Simulation summary

When the gas-phase dissociative ionization e⁻ + SiH2(NCMe) → SiH2 + MeCN⁺ + 2 e⁻ (NCMe: acetonitrile) is calculated with B2GP-PLYP-D3(BJ)//ωB97X-D3(BJ) (remark: not checked against measurements), the thermochemical reaction threshold ΔE(0 K) is 12.97 eV.
When the gas-phase dissociative ionization e⁻ + FeCpCl(CO) → FeCpCl⁺ + CO + 2 e⁻ is calculated with r2SCAN-D4//ωB97X-D3(BJ) (remark: not checked against measurements; a ground state's spin is unsure), the thermochemical reaction threshold ΔE(0 K) is 9.02 eV.
When the dipolar dissociation (DD) channel e⁻ + Sn(SiH₃)₄ → [SiH₃]⁻ + [Sn(SiH₃)₃]⁺ + e⁻ (gas phase) is calculated with PBE0-D3(BJ)//ωB97X-D3(BJ) (remark: not checked against measurements), the thermochemical reaction threshold ΔE(0 K) is 8.17 eV.
When the gas-phase dissociative electron attachment e⁻ + ZrEt → Zr + C2H5⁻ is calculated with ωB97M-V//ωB97X-D3(BJ) (remark: not checked against measurements; a ground state's spin is unsure; an atom's spin-orbit lowering may be too small), the thermochemical reaction threshold ΔE(0 K) is 2.58 eV.